Computed values

rev-vdW-DF2 run on RhO(chd) adsorbed on Rh(211), chd: 1,3-cyclohexadiene (remark: this method missed its lab check) finished: formation energy (against Rh(s), CH4(g), H2O(g) and H2(g)) = 4.54 eV
r2SCAN+rVV10//rev-vdW-DF2 run on CH3CHCH on Co/Si-terminated CoSi2(110) (remark: the same calculation in rev-vdW-DF2 missed its lab check) finished: formation energy (against CH4(g) and H2(g)) = 2.09 eV